Simulation summary

compound, case, theory, remark, result
a-HfO2 (6.7 OH/nm²), "surface Hf atom (bonded to 6 O, and to F of the adsorbate; 3.3 Å below the adsorbate-free surface's top heavy atom; one of 2 alike) beside intact adsorbed TaF5, 0.84 nm⁻² coverage", r2SCAN ΔSCF on r2SCAN+rVV10 geometries, "its lab check passed, but had no case like this; one small patch, and a learned potential made the glass; less sure for a transition metal in a compound", hafnium 4f7/2 core-electron binding energy shift (ΔCEBE) from the same level in the substrate 0.26 eV; initial-state contribution to the Hf 4f7/2 core-level shift relative to the substrate peak 0.15 eV; final-state (screening) contribution to the Hf 4f7/2 binding energy shift from the substrate line 0.11 eV
"α-quartz SiO2(0001) with 9.7 geminal silanols per nm², then modified (added HCl: 4.2 per nm²)", "recoil ejection of HCl from the surface, kick along the outward normal to the group HCl as a whole, which has no covalent bonds to the surface and whose H lies 0.93 Å below the highest atom, 1.44 nm² cell at 0 K", RPBE on r2SCAN geometries, not checked against measurements, energy to remove a neutral HCl fragment to infinity without any relaxation 0.03 eV